| Formula | Space group | Method | Result |
|---|---|---|---|
| AuCuGa2O4 | No. 187 | PBEsol | shear modulus (Hill average) 60.49 GPa; Young's modulus (Hill average) 162.4 GPa; elastic constant C11 250.3 GPa; elastic constant C12 95.51 GPa; elastic constant C13 111.3 GPa |
| BaSr2Ga3 | No. 2 | PET-OMAD-S (machine-learned potential) | bulk modulus 26 GPa |